Simulation summary

crystal, space group, method, average volume per atom [A^3/atom]
Nb2Mn3Si, P63/mmc, r²SCAN, 13.7